DFT results

Calculations on a substitutional Se atom in diamond (carbon) (charge -1, spin 1/2, about Cs symmetry, nucleus: C with 4 C at 1.52 to 1.56 Å, 2.54 Å from the atom with the most spin) with HSE (remark: this charge is never the stable one; probably depends on the cell's size) yield a ¹³C hyperfine A-tensor eigenvalue closest to zero of 37.4 MHz, a ¹³C hyperfine principal value A_2 (intermediate in magnitude) of 37.8 MHz, a ¹³C hyperfine tensor eigenvalue with the largest absolute value of 39.4 MHz and a core spin-polarisation contribution to the ¹³C Fermi contact term of 1.63 MHz.